Calculated properties

1. gas-phase dissociation Al(allyl)Me2⁻ → AlMe2⁻ + allyl: ωB97M-V//ωB97X-D3(BJ) (remark: not checked against measurements; the ion is at best metastable) energy change on dissociation at 0 K 2.04 eV
2. gas-phase dissociation LuMe⁺ → Lu⁺ + CH3: ωB97M-V//ωB97X-D3(BJ) (remark: not checked against measurements) energy change on dissociation at 0 K 1.86 eV
3. gas-phase dissociation TaMeCl3⁻ → TaMeCl2 + Cl⁻: ωB97M-V//ωB97X-D3(BJ) (remark: not checked against measurements; a ground state's spin is unsure) energy change on dissociation at 0 K 2.53 eV
4. gas-phase fragmentation [La(SH)2]⁺ → [La(SH)]⁺ + SH: ωB97M-V//ωB97X-D3(BJ) (remark: not checked against measurements) energy change on dissociation at 0 K 3.78 eV
5. the gas-phase dissociation WOF4(NHMe2)⁻ → WOF3(NHMe2)⁻ + F: ωB97M-V//ωB97X-D3(BJ) (remark: not checked against measurements; a ground state's spin is unsure) energy change on dissociation at 0 K 5.98 eV
6. reaction SOCl⁺(g) → SO⁺(g) + Cl(g): ωB97M-V//ωB97X-D3(BJ) (remark: not checked against measurements) energy change on dissociation at 0 K 3.17 eV
7. gas-phase dissociation MoOCl(NEtMe)⁺ → MoO(NEtMe)⁺ + Cl: ωB97M-V//ωB97X-D3(BJ) (remark: not checked against measurements) energy change on dissociation at 0 K 4.09 eV
8. F⁺ elimination from SiF4⁺ in vacuum to yield SiF3: ωB97M-V//ωB97X-D3(BJ) (remark: not checked against measurements; unsure, as CCSD(T) disagrees) energy change on dissociation at 0 K 9.33 eV
9. gas-phase reaction InCl(NH2)⁻ → In(NH2) + Cl⁻: ωB97M-V//ωB97X-D3(BJ) (remark: not checked against measurements) energy change on dissociation at 0 K 1.26 eV
10. gas-phase dissociation HfCl3(SMe)⁺ → HfCl2(SMe) + Cl⁺: ωB97M-V//ωB97X-D3(BJ) (remark: not checked against measurements) energy change on dissociation at 0 K 9.08 eV
11. gas-phase dissociation Si(OH)(OMe)2⁺ → Si(OMe)2 + OH⁺: ωB97M-V//ωB97X-D3(BJ) (remark: not checked against measurements) energy change on dissociation at 0 K 10.03 eV
12. gas-phase dissociation ScCl2(OiPr)⁻ → ScCl(OiPr)⁻ + Cl: ωB97M-V//ωB97X-D3(BJ) (remark: not checked against measurements) energy change on dissociation at 0 K 5.47 eV
13. gas-phase dissociation iPrOH⁺ → CH3CHOH + CH3⁺, parent molecule: isopropanol: ωB97M-V//ωB97X-D3(BJ) (remark: not checked against measurements) energy change on dissociation at 0 K 3.55 eV
14. gas-phase dissociation IrMe(CO)⁻ → Ir(CO) + CH3⁻: ωB97M-V//ωB97X-D3(BJ) (remark: not checked against measurements; includes a large, rough spin-orbit shift) energy change on dissociation at 0 K 4.43 eV
15. gas-phase dissociation TiMeCl3⁻ → TiCl3⁻ + CH3: ωB97M-V//ωB97X-D3(BJ) (remark: not checked against measurements; unsure, as CCSD(T) disagrees) energy change on dissociation at 0 K 2.39 eV
16. the gas-phase dissociation IrO⁻ → Ir + O⁻: ωB97M-V//ωB97X-D3(BJ) (remark: not checked against measurements; includes a large, rough spin-orbit shift) energy change on dissociation at 0 K 4.96 eV